Simulation summary

At the HSE level, Eu2H3Cl (P-3m1) (+0.8% biaxial strain in the (0001) plane) (remark: doubtful: the result may have an error that comes from the set-up or the analysis) shows an E(ε) − E(0) of -0.188 meV per atom.

According to GGA-PBEsol, RuGe (C2/m) (+1% uniaxial strain along [001]) has a DOS near EF (about ±0.2 eV) of 0.739 states/eV per atom.

At the GGA-PBEsol level, HfPd4Al3 (R-3m) (-3% biaxial strain in the (0001) plane) shows a DOS near EF (about ±0.2 eV) of 0.539 states/eV per atom, an E(ε) − E(0) of 16.89 meV per atom and a mean in-plane stress σ∥ (positive = tensile) of -5.012 GPa.

At the r²SCAN level, CdTe (P42/mnm) shows a hole conductivity effective mass (directional harmonic mean) of 0.306 m₀. Experimentally, CdTe (zincblende, F-43m) has a hole mass of 0.66 m_e (77 K).